Simulation summary

With r2SCAN + T-matrix and Boltzmann transport, we obtain for Si on Zn's site in ZnInGaO4 [R3m] (ordered model, charge +2, no free-carrier scattering, 1e20 defects/cm³, averaged over directions) (remark: this method missed its lab check on dopants that give free carriers; the defect's scattering is probably a little low; the real, disordered material conducts heat much less well) a lattice thermal conductivity κL at 300 K including only the force-constant perturbation of the defect of 18.1 W/(m·K).
With ωB97M-V/SMD//B3LYP-D4 with no outer waters, we obtain for aqueous [B(HO2)(OH)3]⁻ (tetrahedral, singlet, ligand bound by 1 O, protonated at O; ligand, in any protonation state: peroxide) a q_IAO(B) of 0.90 e, a HO2 ligand charge (IAO) of -0.55 e, a mean IAO charge of the hydroxo ligands of -0.45 e and a partial charge on the most positive H atom from intrinsic atomic orbital analysis of 0.405 e.
With RPBE//rev-vdW-DF2, we obtain for an adlayer of SiF on the Si termination of C54-structured TiSi2(111) (surface cell area 1.36 nm²) (remark: not checked against measurements; the surface itself rearranges; at best metastable in rev-vdW-DF2) a mean formation energy per adsorbate at 13.2 per nm², referenced to HF(g), SiH4(g) and H2(g) of -0.52 eV.
Calculations on zinc blende ZnO doped with Ti on 2.08% of cation sites, charge-compensated by cation vacancies on 2.08% of cation sites (stress-free, Zn46TiO48 SQS supercell, one configuration) with r²SCAN (remark: not checked against measurements) yield a unit-cell parameter a of 4.556 Å.